Within LDA, polar orthorhombic (Pca21) Hf0.5Zr0.5O2 ((001) film at -1% biaxial strain, one quasi-random Hf16Zr16O64 cell, uniform polarization reversal with the polar and spacer layers swapping roles) (remark: the same calculation in r2SCAN+rVV10 missed its lab check; real films switch at far lower fields) is found to have an intrinsic coercive field from the maximum slope of the switching path, forward of 14.9 MV/cm and a backward-switching intrinsic Ec, from the steepest gradient of the energy–polarization path of 14.8 MV/cm.